CdIn2SiN4 in No. 31 was studied in a fit to the RPA's screening (on r2SCAN's bands), where its range-separation parameter equals 1.37 Å⁻¹.
Pd2S3 in No. 59 was studied in a fit to the RPA's screening (on r2SCAN's bands), where its range-separation parameter equals 1.27 Å⁻¹.